When monoclinic AuOSY [Cm, monoclinic] is calculated with DFT (PBEsol), the density is 6.920 g/cm³. When tetragonal Ta7Zr [P4/mmm, tetragonal] is calculated with DFT (r2SCAN), the density is 15.18 g/cm³, the mean distance to the nearest neighbour is 2.871 Å, the lattice constant a is 4.712 Å, the lattice constant c is 6.691 Å and the mean distance from the Zr site to its 8 nearest neighbours is 2.927 Å. When tetragonal Mo2PSi [P4mm, tetragonal] is calculated with DFT (r2SCAN), the density is 7.548 g/cm³, the mean distance to the nearest neighbour is 2.504 Å, the lattice constant a is 3.161 Å, the lattice constant c is 5.526 Å and the mean distance from the Mo site to its 14 nearest neighbours is 2.836 Å. We ran DFT (r2SCAN) on cubic CdIrNiZr [F-43m, cubic] and found that its density is 11.57 g/cm³, its mean distance to the nearest neighbour is 2.767 Å, its lattice constant a is 6.390 Å and its mean distance from the Cd site to its 8 nearest neighbours is 2.767 Å. We ran DFT (PBEsol) on Zr3TiFe2Al6 [R3m] and found that its density is 5.154 g/cm³, its mean distance to the nearest neighbour is 2.667 Å, its lattice constant a is 5.193 Å, its lattice constant c is 24.63 Å, its mean distance from Zr to its 16 nearest neighbours is 3.050 Å and its mean distance from Ti to its 16 nearest neighbours is 3.035 Å. We ran DFT (PBEsol) on Fe3CoNi2Ge2 [Fmmm] and found that its density is 9.030 g/cm³, its mean distance to the nearest neighbour is 2.476 Å, its lattice constant a is 6.983 Å, its lattice constant b is 7.022 Å, its lattice constant c is 7.337 Å and its mean distance from the Co site to its 12 nearest neighbours is 2.516 Å. We ran DFT (r2SCAN) on SrTe2 [C2/c] and found that its density is 5.107 g/cm³, its mean distance to the nearest neighbour is 3.027 Å, its lattice constant a is 10.74 Å, its lattice constant b is 5.103 Å, its lattice constant c is 9.442 Å and its β of the conventional cell is 120.5 °. We ran DFT (r2SCAN) on tetragonal BeSTe4Zn4 [I-4, tetragonal] and found that its density is 5.330 g/cm³, its mean distance to the nearest neighbour is 2.404 Å, its lattice constant a is 9.280 Å, its lattice constant c is 5.882 Å and its mean distance from the Be site to its 4 nearest neighbours is 2.447 Å. We ran DFT (r2SCAN) on tetragonal GeW3 [P4/mmm, tetragonal] and found that its density is 16.73 g/cm³, its mean distance to the nearest neighbour is 2.722 Å, its lattice constant a is 4.356 Å, its lattice constant c is 3.264 Å and its mean distance from the W site to its 12 nearest neighbours is 2.841 Å. We ran DFT (r2SCAN) on AgNiIn2Bi2 [F222] and found that its density is 9.956 g/cm³, its mean distance to the nearest neighbour is 2.916 Å, its lattice constant a is 5.692 Å, its lattice constant b is 9.732 Å, its lattice constant c is 9.807 Å and its mean distance from the Ni site to its 10 nearest neighbours is 2.930 Å. When Sn7Pb [P-43m] is calculated with DFT (r2SCAN), the density is 5.957 g/cm³, the mean distance to the nearest neighbour is 2.858 Å, the lattice constant a is 6.614 Å, the mean distance from Sn to its 4 nearest neighbours is 2.859 Å and the mean distance from Pb to its 4 nearest neighbours is 2.900 Å. When monoclinic Al3InS2Si2 [C2, monoclinic] is calculated with DFT (r2SCAN), the density is 2.862 g/cm³, the mean distance to the nearest neighbour is 2.424 Å, the lattice constant a is 12.76 Å, the lattice constant b is 5.597 Å, the lattice constant c is 5.699 Å and the β of the conventional cell is 115.7 °. We ran hybrid DFT (HSE06) on orthorhombic Cs2HIRb2Te [Imm2, orthorhombic] and found that its density is 3.628 g/cm³, its mean distance to the nearest neighbour is 3.275 Å, its lattice constant a is 5.668 Å, its lattice constant b is 5.713 Å, its lattice constant c is 19.57 Å and its mean distance from Cs to its nearest neighbour is 3.365 Å. When trigonal NbSSe [P3m1, trigonal] is calculated with r2SCAN+D3(BJ), the density is 5.405 g/cm³, the mean distance to the nearest neighbour is 2.524 Å, the lattice constant a is 3.396 Å, the lattice constant c is 25.10 Å and the mean distance from the Nb site to its 6 nearest neighbours is 2.536 Å. We ran hybrid DFT (HSE06) on monoclinic ordered Sr0.5Ca0.5Se2 [C2, monoclinic] and found that its density is 4.426 g/cm³, its mean distance to the nearest neighbour is 2.633 Å, its mean distance from Sr to its 8 nearest neighbours is 3.190 Å and its mean distance from Ca to its 8 nearest neighbours is 3.084 Å. We ran DFT (r2SCAN) on Heusler HfPd2Sn [Fm-3m, cubic] (+0.8% isotropic strain within the (001) plane) and found that its density is 12.02 g/cm³, its mean distance to the nearest neighbour is 2.840 Å, its shortest distance from Hf to its first shell of neighbours is 2.840 Å, its longest distance from Hf to its first shell of neighbours is 2.840 Å and its strain normal to the (001) plane is -1.677 %.